{"formula": "Cs3RbPd2Te4", "sg": "C2", "case": "at 2 GPa", "xc": "PBEsol", "average volume per atom [Å^3/atom]": 34}